Simulation summary

DFT-r2SCAN gives the (001) facet of intermetallic AuHf (space group P4/nmm) (film thickness 12.5 Å) a specific surface energy of 2.53 J/m2. DFT-PBEsol predicts that the (11-20) facet of ZrTa$_{3}$Al$_{2}$C$_{2}$ (zirconium tantalum aluminum carbide) (space group P3m1) (film thickness 6.2 Å) has a specific surface energy of 2.82 J/m2. r²SCAN+SOC predicts that the (101) facet of intermetallic MgHf$_{2}$Ir$_{3}$ (space group P4/mmm) (film thickness 9.0 Å) (remark: doubtful: it includes the strain energy of another functional's geometry) has a specific surface energy of 2.44 J/m2. DFT-HSE06 predicts that the (101) facet of intermetallic Nb$_{5}$WMn$_{4}$ (space group P4/mmm) (film thickness 12.0 Å) (remark: doubtful: it includes the strain energy of another functional's geometry) has a specific surface energy of 1.92 J/m2. HISS predicts that the (100) facet of intermetallic TaRhNiZn (space group I-4m2) (film thickness 7.7 Å) (remark: doubtful: it includes the strain energy of another functional's geometry) has a specific surface energy of 2.52 J/m2. DFT-PBEsol predicts that the (100) surface of LaNiCuSi2 (space group P4/nmm) (8.2 Å film) has a specific surface energy of 1.63 J/m2. MACE-MPA-0 (machine-learned potential) gives the (101) facet of intermetallic Nb$_{2}$Pt (space group I4/mcm) (film thickness 8.0 Å) a specific surface energy of 2.02 J/m2. DFT-PBEsol gives the (101) surface of Hf5NbFe4 (space group P4/mmm) (9.2 Å film) (remark: doubtful) a specific surface energy of 2.81 J/m2. MACE-MPA-0+D3(BJ) (machine-learned potential) predicts that the (110) facet of Y$_{2}$V$_{2}$O$_{7}$ (yttrium vanadium oxide) (space group C2/m) (film thickness 16.0 Å) has a specific surface energy of 1.05 J/m2. DFT (LDA) predicts that the (110) facet of intermetallic MnAl$_{4}$ (space group I4/m) (film thickness 8.8 Å) (remark: doubtful: it includes the strain energy of another functional's geometry) has a specific surface energy of 1.63 J/m2. PET-OMAD-S (machine-learned potential) gives the (110) facet of intermetallic TiTaWAl (space group P4mm) (film thickness 9.2 Å) a specific surface energy of 2.40 J/m2. DFT-r2SCAN gives the (101) facet of intermetallic ScMn$_{2}$Ga$_{4}$ (space group I4/mmm) (film thickness 11.9 Å) a specific surface energy of 1.07 J/m2. MEAM (force field) gives the (10-11) facet of intermetallic Pt$_{3}$Al$_{2}$ (space group P6$_{3}$/mmc) (film thickness 8.8 Å) a specific surface energy of 1.33 J/m2. DFT-r2SCAN predicts that the (010) facet of Tl$_{2}$Cu$_{2}$HfS$_{4}$ (thallium copper hafnium sulfide) (space group C2/m) (film thickness 5.6 Å) has a specific surface energy of 0.52 J/m2. MS-B86bl predicts that the (10-11) facet of CY$_{2}$ electride (film thickness 12.2 Å) (remark: doubtful: it includes the strain energy of another functional's geometry) has a specific surface energy of 1.16 J/m2. DFT-r2SCAN gives the (010) facet of As$_{4}$CuGe$_{3}$ (space group Pmn2$_{1}$) (film thickness 13.3 Å) a specific surface energy of 0.53 J/m2.